Ba₂Bi₂O₂S₃ (C2/m); r2SCAN+D3(BJ); orientationally averaged electronic relative permittivity ε_r,∞ 6.802; static refractive index n(0) averaged over directions 2.608
Cs₂HgFBr₃ (Immm); r2SCAN; hole effective mass (harmonic mean over directions) 0.850 m0